DFT results

Compound, Space group, System, Theory, Remark, Result
Al₅InP₅Sb, Cm, -, GFN1-xTB (tight binding), -, lowest optical phonon frequency at Γ (imaginary shown as negative) 32.68 1/cm
Ti₄Ta₃, I4/mmm, -, MACE-MPA-0 (machine-learned potential), doubtful: it relaxed to a cell whose proportions differ from the given one's by over 8%, lowest optical phonon frequency at Γ (imaginary shown as negative) 40.21 1/cm
C₁₈H₁₀Cl₂O₂S₂, P1̄, external pressure of 3 GPa, r2SCAN+D3(BJ), doubtful, electron band mass 4.51 m_0
ordered Sn₀.₂₅Ge₀.₁₂₅Si₀.₆₂₅, P1, -, r2SCAN meta-GGA, -, electron band mass 0.15 m_0
ordered Sn₂.₅Si₀.₅Pb₂, Cm, -, HSEsol, -, theoretical E_gap 0.0 eV
Hg₃Sn₃Se₂Te₄, C2/m, C2/m atomic arrangement with 33% mixed pairs, PET-OMAD-S (machine-learned potential), -, V/N 27 Å3/atom
Co₃RhN, Pm3̄m, -, DFT (PBEsol), -, V/N 10 Å3/atom
VReSe3Te, Pm, -, vdW-DF2, -, DOS within ~0.2 eV of EF 0.428 states/eV per atom
Cs2MgPbP2, P-4m2, -, DFT (PBEsol), -, DOS within ~0.2 eV of EF 0.210 states/eV per atom
HfZrAg8, C2/m, -, DFT-LDA, -, V/N 17 Å3/atom
Pd₂Pt₂Ba₂Sb₃, I4̄m2, -, OFR2, -, V/N 25 Å3/atom
Mg₃SrGe₈O₂₀, Pm, -, r2SCAN meta-GGA, -, V/N 10 Å3/atom
Sn₃Cu₇, C2/m, -, DFT-LDA, -, DOS within ~0.2 eV of EF 0.299 states/eV per atom
ZnAg₂IrSc₄, R3̄m, external pressure of 12 GPa, r2SCAN+SOC, -, DOS within ~0.2 eV of EF 0.609 states/eV per atom
KrF₃, P2₁/c, -, HSE06+D3, -, theoretical E_gap 4.7 eV
TiPbGeO₅, C2/c, external pressure of 8 GPa, r2SCAN meta-GGA, -, theoretical minimum direct energy gap 2.088 eV
ordered Ta₀.₅Nb₀.₅N, Imm2, (001) in-plane biaxial strain of -3%, SCAN, doubtful: the gap is so narrow that the bands may be inverted, hole eff. mass (directional harmonic avg.) 0.723 m_0
PbFe₅, P4/mmm, ferromagnetic order, DFT (PBEsol), -, theoretical E_gap 0.0 eV
Pt₆FeCr, P4/mmm, (110) in-plane biaxial strain of -0.8%, DFT (PBEsol), -, DOS within ~0.2 eV of EF 1.244 states/eV per atom; spin polarization ratio near the Fermi energy 26.67 %; maximum local spin moment 3.231 μB; E(ε) − E(0) 2.058 meV per atom; half-trace of the in-plane stress tensor (compression negative) -2.840 GPa
Hf₂S (dihafnium sulfide), P6₃/mmc, -2.4% [11̄00] uniaxial strain, HSE12s+SOC, -, theoretical E_gap 0.0 eV
C₁₂H₁₂O₄, C2/m, external pressure of 1.5 GPa, r2SCAN+D3(BJ), -, lowest optical phonon frequency at Γ (imaginary shown as negative) 36.91 1/cm
Cu2CoSnSe4, I-42m, -, DFT (PBEsol), -, magnetization M 0.3 μB per atom
ordered GeSe₀.₅Te₀.₅, Cm, "(001) in-plane biaxial strain of +3%, no out-of-plane cell relaxation", DFT (PBEsol), -, E(ε) − E(0) 12.45 meV per atom; half-trace of the in-plane stress tensor (compression negative) 2.646 GPa
Ga₅InP₂Sb₄, P3m1, -, r2SCAN meta-GGA, -, lattice parameter a 4.212 Å; length of lattice vector c 20.99 Å; density 5.212 g cm⁻³; average nearest-neighbor distance ⟨dNN⟩ 2.540 Å; shortest P nearest-neighbour distance 2.372 Å; longest P bond length in the first coordination shell 2.528 Å